- isolated neutral Sc–Ba diatomic system, lowest state found, E(AB) − E(A) − E(B): scalar-relativistic Hartree-Fock (remark: not checked against measurements) interaction energy (0.6 Å apart) 1079.9 eV, interaction energy (0.7 Å apart) 649.0 eV, interaction energy (0.8 Å apart) 419.3 eV, interaction energy (0.9 Å apart) 284.3 eV, interaction energy (1 Å apart) 194.5 eV, interaction energy (1.1 Å apart) 132.0 eV
- gas-phase reaction Ti(NEt2)4 + NH3 → Ti(NH2)(NEt2)3 + HNEt2: transition-state theory on r2SCAN-D4//PBE0-D3(BJ) (remark: not checked against measurements; the barrier from the reactants' complex may be much higher) log10 of the rate per molecule in s⁻¹ under 100 Pa of the co-reactant (200 °C) -5.1, log10 of the rate per molecule in s⁻¹ under 100 Pa of the co-reactant (300 °C) -4.0, log10 of the rate per molecule in s⁻¹ under 100 Pa of the co-reactant (400 °C) -3.1
- the reaction TaNBr* → TaN* + Br* on N-terminated ε-TaN(10-11): rev-vdW-DF2 Ta-Br distance in the transition state (breaking bond) 3.33 Å, magnitude of the transition state's imaginary frequency (rigid slab) 61 cm-1, net Bader charge on the adsorbate in the transition state -1.04 e, zero-point correction to the forward barrier -0.01 eV
- SiBr2Cl2(ads) → SiBrCl2(ads) + Br(ads) on TiSi(210) (Si termination, b < c < a setting): harmonic transition-state theory on r2SCAN+rVV10//rev-vdW-DF2 (remark: the same calculation in rev-vdW-DF2 missed its lab check on barriers; the saddle is mainly another motion than the bond's breaking) log10 of the forward rate constant in s⁻¹ (200 °C) 10.2, log10 of the forward rate constant in s⁻¹ (300 °C) 10.6, log10 of the forward rate constant in s⁻¹ (400 °C) 10.8, log10 of the backward rate constant in s⁻¹ (300 °C, per site at unit coverages) -5.1, log10 of the reaction probability per collision from the gas (300 °C) -0.6